Relaxed structures from a DFT study of the aqueous cleavage of the Si-Ge bond of Si(GeH3)3-GeH3 (a cluster model of SiGe) by HF with H3O⁺; 3 further explicit waters, its parts already together

They can include metastable forms and fragments. Learned potentials proposed many of the starting structures.

The reactants' complex (1 F, 4 Ge, 22 H, 4 O and 1 Si atoms, charge +1, singlet), relaxed in B3LYP-D4 in a continuum of water:
32
pbc="F F F"
Ge -0.088 -0.913 2.741
Si -0.907 -1.656 0.616
Ge -2.701 -3.194 0.984
Ge 0.849 -2.752 -0.593
Ge -1.746 0.18 -0.675
F 1.198 2.818 -2.929
O 2.077 0.511 -2.224
O 0.54 2.46 1.105
O -0.123 3.73 -1.183
O 2.401 0.74 0.176
H 1.418 -0.581 2.684
H -0.839 0.356 3.2
H -0.289 -2.005 3.815
H -3.26 -3.715 -0.358
H -3.858 -2.518 1.752
H -2.222 -4.407 1.81
H 0.781 -2.389 -2.094
H 0.754 -4.287 -0.467
H 2.233 -2.315 -0.065
H -2.244 1.318 0.241
H -2.934 -0.287 -1.544
H -0.67 0.752 -1.614
H 2.329 -0.116 0.631
H 2.207 0.589 -1.107
H 0.594 3.222 -2.145
H 1.387 -0.155 -2.402
H -0.237 2.035 1.508
H 0.898 3.042 1.795
H -1.061 3.539 -1.348
H 0.097 3.277 -0.324
H 1.696 1.326 0.564
H 1.722 1.395 -2.548

The products' complex (1 F, 4 Ge, 22 H, 4 O and 1 Si atoms, charge +1, singlet), relaxed in B3LYP-D4 in a continuum of water:
32
pbc="F F F"
Ge 3.64 -0.616 -1.635
Si 1.63 -0.694 -0.332
Ge 1.672 0.916 1.445
Ge 1.158 -2.908 0.451
Ge -2.254 -1.888 -2.319
F 0.397 -0.246 -1.358
O -1.305 3.194 2.724
O -2.005 -0.655 1.462
O -2.277 1.809 0.774
O -0.939 2.213 -1.375
H 3.555 -1.593 -2.824
H 4.828 -1.02 -0.741
H 3.882 0.808 -2.175
H 3.025 0.805 2.176
H 1.528 2.342 0.875
H 0.543 0.675 2.465
H 2.381 -3.388 1.26
H 0.932 -3.87 -0.73
H -0.08 -2.931 1.367
H -2.603 -0.397 -2.191
H -1.803 -2.431 -0.95
H -3.499 -2.669 -2.779
H -1.12 -2.08 -3.339
H -0.358 2.998 2.82
H -1.731 1.989 -0.078
H -1.35 4.154 2.58
H -1.943 -1.254 0.699
H -1.162 -0.771 1.933
H -2.157 0.823 1.027
H -1.886 2.374 1.529
H -0.42 1.396 -1.507
H -0.278 2.914 -1.252
